NiZrHf₂ (space group Pnma, no. 62), (001) surface plane, d_slab = 8.6 Å; PBEsol; WF: 3.68 eV
Hf₂Se (dihafnium selenide), (0001) thin film, roughly 12 Å in thickness, outermost Hf sites occupied by Sn; HSEsol (remark: doubtful: this k-mesh is coarse for a metal); WF: 3.27 eV
In₂S₃ (indium sulfide), substitutional chlorine on the sulfur site (site 3 of 3) in a sheet, substituted fraction x = 1/12; vdW-DF2 (remark: doubtful); WF: 4.85 eV
L12 CuAu₃, (311) surface plane, d_slab = 7.2 Å; WC; WF: 4.82 eV
Zr2TiVN4 (space group R3m), (11-20) surface, 7.7 Å film; PBEsol; WF: 3.11 eV
Ti4SnC2Se (space group P-6m2), (11-20) surface, 8.0 Å film; vdW-DF3-opt2; WF: 4.16 eV
Rh₈Ti, (110) thin film, thickness ≈ 11 Å, indexed as {100} in the underlying cubic cell, Pt substituted for the outermost Rh; vdW-DF2; WF: 5.18 eV
Fe2Pt2PdNi (space group Cm), (010) surface, 5.7 Å film; PBEsol; WF: 5.08 eV
Pt3Al (space group Pm-3m), (311) surface, 7.0 Å film; HISS; WF: 5.23 eV
Mg3La4Y (space group P4/mmm), (110) surface, 5.4 Å film; HSE06; WF: 3.20 eV
Ni₄Pt₅, (001) thin film, approximately 8 Å thick, {210} in cubic notation; MVS (remark: doubtful); WF: 4.78 eV
Sn₆Cu₃AuCo₂ (space group P312, no. 149), (112̄0) surface plane, d_slab = 3.5 Å; AM05; WF: 4.35 eV
Au₆RhZr₂ (space group C2/m, no. 12), (001) surface plane, d_slab = 12.5 Å; r2SCAN; WF: 4.74 eV
In₄AuNi₂, (101̄1) thin film, ~7 Å thick, indexed on the ordered crystal's axes, outermost In replaced by Bi; PBEsol; WF: 4.20 eV
Mo₂W₂Ta (space group R3̄m, no. 166), (0001) surface plane, d_slab = 9.1 Å; PBEsol; WF: 4.12 eV
W3MoC4 (space group Imm2), (100) surface, 4.3 Å film; WC; WF: 4.19 eV
Zr4GeSi (space group P4/mcc), (101) surface, 6.2 Å film; HSE06; WF: 3.24 eV
W₇V₂ (space group P3̄m1, no. 164), (101̄0) surface plane, d_slab = 11.4 Å; r2SCAN; WF: 4.19 eV
NiZrGe (space group Pnma, no. 62), (100) surface plane, d_slab = 6.5 Å; GAM; WF: 4.18 eV
AlCo₄W (space group P3̄m1, no. 164), (101̄0) surface plane, d_slab = 8.0 Å; HSE06 (remark: doubtful); WF: 4.46 eV
Y₃Si (space group Pnma, no. 62), (010) surface plane, d_slab = 9.0 Å; PBEsol; WF: 2.97 eV
PtAu4Ag (space group Cmc21), (010) surface, 14.8 Å film; r2SCAN+SOC; WF: 5.06 eV
GaCo₃ (space group I4/mmm, no. 139), (100) surface plane, d_slab = 7.2 Å; MGGAC; WF: 4.44 eV
PtAu4Ag4 (space group I4/mmm), (110) surface, 12.1 Å film; SOGGA; WF: 4.81 eV
PdSr₃Ba (space group I4mm, no. 107), (100) surface plane, d_slab = 12.1 Å; r2SCAN; WF: 2.48 eV
HfZrBi (space group I4mm), (110) surface, 10.6 Å film; optB86b-vdW; WF: 3.94 eV
RhYMg (space group Pnma, no. 62), (010) surface plane, d_slab = 8.1 Å; r2SCAN+SOC; WF: 3.37 eV
PdMg₃ (space group P6₃/mmc, no. 194), (112̄0) surface plane, d_slab = 9.2 Å; PBEsol; WF: 3.86 eV
Ru₂GdB₂ (space group Fddd, no. 70), (010) surface plane, d_slab = 6.7 Å; PBEsol+SOC; WF: 4.26 eV
AgCo2NiF8, (010) film, about 10 Å thick (on the ordered crystal's own axes), with H for the outermost F; PBEsol; WF: 5.08 eV
Nb₂TaC₂ (space group R3̄m, no. 166), (112̄0) surface plane, d_slab = 4.7 Å; r2SCAN; WF: 3.52 eV
Cu₂GdGe₂ (space group I4/mmm, no. 139), (100) surface plane, d_slab = 8.1 Å; HSE03; WF: 4.21 eV